Simulation summary

r2SCAN predicts that substitutional Be on the Ga site complexed with a H interstitial defect in zinc-blende GaAs (charge 0, atom: Be with 3 As at 2.22 to 2.23 Å, part of the defect) has a net Bader charge on Be in the ground state of 1.55 e. r2SCAN predicts that vacancy-assisted Be migration in Ti2AlC (space group P63/mmc) (replacing aluminum, with an aluminum-site vacancy as its partner) has a Bader charge on Be in the most stable configuration of -0.69 e, a local magnetic moment on Be in the most stable configuration of 0 μ_B, a ground-state relaxation volume of -3.3 Å³, a shortest Be-Ti distance in the lowest-energy state of 2.77 Å and a shortest Be-Al distance in the lowest-energy state of 2.77 Å. r2SCAN gives substitutional Be on the Si site in IrSi (space group Pnma) a Bader charge on Be of 1.59 e, a Be magnetic moment of 0 μ_B, a defect relaxation volume of -4.1 Å³, a nearest Be–Ir separation of 2.40 Å and a nearest Be–Si separation of 2.62 Å. r2SCAN gives substitutional Be on the Co site in CoSi2 (space group Fm-3m) a Bader charge on Be of 1.42 e, a Be magnetic moment of 0 μ_B, a defect relaxation volume of -0.6 Å³ and a nearest Be–Si separation of 2.32 Å. r2SCAN gives a Be interstitial defect in MoC (space group P-6m2) a Bader charge on Be of 1.46 e, a Be magnetic moment of 0 μ_B, a defect relaxation volume of 5.9 Å³ and a nearest Be–C separation of 1.71 Å. r2SCAN gives Be migration by the vacancy mechanism in ZrSi2 (space group Cmcm) (on Si's site, paired with a vacancy of Si, axes c < a < b) a Bader charge on Be at the saddle point of 1.11 e, a m_Be at the TS of 0 μ_B, a relaxation volume ΔV_rel at the transition state of -3.8 Å³, a closest Be-Si contact in the saddle-point configuration of 2.21 Å and a closest Be-Zr contact in the saddle-point configuration of 2.66 Å. r2SCAN predicts that vacancy-assisted Be migration in WC (space group P-6m2) (replacing tungsten, with a tungsten-site vacancy as its partner) has a Bader charge on Be in the most stable configuration of 1.65 e, a local magnetic moment on Be in the most stable configuration of 0 μ_B, a ground-state relaxation volume of -3.6 Å³, a shortest Be-C distance in the lowest-energy state of 1.84 Å and a shortest Be-W distance in the lowest-energy state of 2.30 Å.